According to the study of a defect in DD-RSH-CAM (with r2SCAN+rVV10's lattice and size correction), an O interstitial defect in orthorhombic silicon diarsenide has an acceptor charge transition level (CTL) of the defect above E_V in DD-RSH-CAM of 1.46 eV and a DD-RSH-CAM energy separation between the deepest defect level and the nearer of the VBM and CBM of 0.13 eV.
At the the study of a defect in DD-RSH-CAM (with r2SCAN+rVV10's lattice and size correction) level, interstitial H in hexagonal Li2O2 [P63/mmc] shows an acceptor charge transition level (CTL) of the defect above E_V in DD-RSH-CAM of 2.92 eV, a DD-RSH-CAM energy separation between the deepest defect level and the nearer of the VBM and CBM of 2.92 eV, a H_i donor transition level below the CBM, calculated with DD-RSH-CAM of 5.97 eV and a ΔE_form(H_i, q = +1, E_F = E_VBM) from DD-RSH-CAM with a H2(g) reservoir of -1.73 eV.
According to the study of a defect in DD-RSH-CAM (with r2SCAN's lattice and size correction), a W-for-Ta substitution in Li4Ta3NbO12 [R3] has an acceptor charge transition level (CTL) of the defect above E_V in DD-RSH-CAM of 4.89 eV.
According to the study of a defect in DD-RSH-CAM (in r2SCAN+rVV10's lattice), As on Se's site in AgGa2AsSe2 [I-4m2] has an acceptor charge transition level (CTL) of the defect above E_V in DD-RSH-CAM of 0.88 eV and a DD-RSH-CAM energy separation between the deepest defect level and the nearer of the VBM and CBM of 0.26 eV.
At the a hydrogen-like model (on r2SCAN+rVV10's band mass) level, a Li-for-Ga substitution in zinc-blende gallium(III) antimonide [F-43m] (remark: a hydrogen-like estimate) shows an acceptor charge transition level (CTL) of the defect above E_V in DD-RSH-CAM of 0.02 eV and a DD-RSH-CAM energy separation between the deepest defect level and the nearer of the VBM and CBM of 0.06 eV.
At the the study of a defect in DD-RSH-CAM (with r2SCAN's lattice and size correction) level, interstitial H in β-CdP2 [P43212] shows an acceptor charge transition level (CTL) of the defect above E_V in DD-RSH-CAM of 1.55 eV, a DD-RSH-CAM energy separation between the deepest defect level and the nearer of the VBM and CBM of 0.64 eV, a H_i donor transition level below the CBM, calculated with DD-RSH-CAM of 0.64 eV and a ΔE_form(H_i, q = +1, E_F = E_VBM) from DD-RSH-CAM with a H2(g) reservoir of 0.36 eV.
At the the study of a defect in DD-RSH-CAM (with r2SCAN's lattice and size correction) level, Ne on Sr's site in Ba3Sr4O7 [Immm] shows an acceptor charge transition level (CTL) of the defect above E_V in DD-RSH-CAM of 1.34 eV and a DD-RSH-CAM energy separation between the deepest defect level and the nearer of the VBM and CBM of 1.70 eV.
At the the study of a defect in DD-RSH-CAM (with r2SCAN's lattice and size correction) level, Nb on Mo's site in Cu2MoO4 [Fddd] shows an acceptor charge transition level (CTL) of the defect above E_V in DD-RSH-CAM of 2.35 eV and a DD-RSH-CAM energy separation between the deepest defect level and the nearer of the VBM and CBM of 1.57 eV.
According to the study of a defect in DD-RSH-CAM (on r2SCAN+rVV10's structures), a H interstitial defect in Ca3Ga2N4 [C2/c] has an acceptor charge transition level (CTL) of the defect above E_V in DD-RSH-CAM of 2.45 eV, a DD-RSH-CAM energy separation between the deepest defect level and the nearer of the VBM and CBM of 1.14 eV and a H_i donor transition level below the CBM, calculated with DD-RSH-CAM of 1.14 eV.
At the the study of a defect in DD-RSH-CAM (with r2SCAN's lattice and size correction) level, a H interstitial defect in magnesium methanide [Fm-3m] shows an acceptor charge transition level (CTL) of the defect above E_V in DD-RSH-CAM of 1.47 eV, a DD-RSH-CAM energy separation between the deepest defect level and the nearer of the VBM and CBM of 0.08 eV, a H_i donor transition level below the CBM, calculated with DD-RSH-CAM of 0.08 eV and a ΔE_form(H_i, q = +1, E_F = E_VBM) from DD-RSH-CAM with a H2(g) reservoir of -0.12 eV.
According to the study of a defect in DD-RSH-CAM (with r2SCAN's lattice and size correction), an O-site vacancy in fergusonite holmium orthotantalate [C2/c] (remark: 4f levels left out) has an acceptor charge transition level (CTL) of the defect above E_V in DD-RSH-CAM of 5.93 eV, a DD-RSH-CAM energy separation between the deepest defect level and the nearer of the VBM and CBM of 2.79 eV and a donor ionization energy of the anion vacancy relative to the conduction band edge from DD-RSH-CAM of 2.39 eV.
At the the study of a defect in DD-RSH-CAM (with r2SCAN's lattice and size correction) level, a H interstitial defect in α-zinc diphosphide [P4_32_12] shows an acceptor charge transition level (CTL) of the defect above E_V in DD-RSH-CAM of 1.60 eV, a DD-RSH-CAM energy separation between the deepest defect level and the nearer of the VBM and CBM of 0.57 eV, a H_i donor transition level below the CBM, calculated with DD-RSH-CAM of 0.57 eV and a ΔE_form(H_i, q = +1, E_F = E_VBM) from DD-RSH-CAM with a H2(g) reservoir of 0.52 eV.
According to a hydrogen-like model (on r2SCAN+rVV10's band mass), a Ga-for-Sn substitution in ZnIn2SnAs4 [I-42m] (remark: a hydrogen-like estimate) has an acceptor charge transition level (CTL) of the defect above E_V in DD-RSH-CAM of 0.02 eV and a DD-RSH-CAM energy separation between the deepest defect level and the nearer of the VBM and CBM of 0.02 eV.